Ni2SnTe2 (nickel tin telluride), 2D slab, double layer, interlayer rotation 180°, Te at the Ni top site; PBEsol+DMFT; computed band gap E_g 0.00 eV